Computed values

Calculations on Al(acac)(CH3) adsorbed on Mo(111) (acac: acetylacetonate) with rev-vdW-DF2 yield a net Bader charge on the adsorbate of -0.79 e, a work function change on adsorption (one adsorbate per 1.2 nm²) of -0.51 eV and a highest harmonic wavenumber of the adsorbate of 3026 cm-1.

With rev-vdW-DF2, we obtain for N2H4 adsorbed on Ru(0001) precovered with 11.8 O per nm² (1.02 nm² cell) a net Bader charge on the adsorbate of 0.30 e, a work function change on adsorption of -0.66 eV and a highest harmonic wavenumber of the adsorbate of 3405 cm-1.